First-principles data

CdO6PtSr3 (space group R-3c); r2SCAN; C11: 185 GPa; C12: 75.2 GPa; C13: 72.6 GPa; C33: 236 GPa; C44: 59.6 GPa; C14: 5.0 GPa
Ba3Pd2As3 (space group Cmcm); r²SCAN+rVV10; C44: 32.3 GPa; C55: 31.6 GPa; C66: 20.1 GPa
Al2FeIr (space group Fm-3m); r2SCAN; C11: 293 GPa; C12: 133 GPa; C44: 132 GPa
As3Cs6In (space group P2_1/m); r²SCAN+rVV10; C44: 8.6 GPa; C55: 13.6 GPa; C66: 7.3 GPa; C15: -1.6 GPa; C25: 1.1 GPa; C35: 0.1 GPa